Simulation summary

With LAK on r²SCAN geometries, we obtain for a Zn atom (bonded to 4 O at 1.96 to 2.03 Å) in amorphous oxide of In and Zn in the atomic ratio 1:3 (defect-free, quenched sample 7) (remark: such values missed their lab check; a learned potential made the glass) a quadrupole coupling C_Q of ⁶⁷Zn of -17.6 MHz.